Simulation summary

H_i in Ge-I (at the measured lattice, charge 0, spin 1/2, about D3d symmetry, nucleus: Ge with 1 H at 1.68 Å and 3 Ge at 2.41 to 2.42 Å, with the most spin, mean of 2 alike) was studied in r²SCAN on HSE06 geometries (remark: this charge is never the stable one; probably depends on the cell's size; the isotropic part lacks core polarization), where its isotropic hyperfine coupling A_iso of the ⁷³Ge nucleus equals -52.5 MHz and its ⁷³Ge axial hyperfine parameter b (defined by A∥ = a + 2b) equals -8.35 MHz.